DFT results

Q: What does SevenNet-l3i5 (machine-learned potential) give for Zr3CN2 (space group C2/m) (+2% uniaxial strain along [100])?
A: The energy relative to the unstrained structure is 4.639 meV atom⁻¹ and the tension-positive uniaxial stress is 5.835 GPa.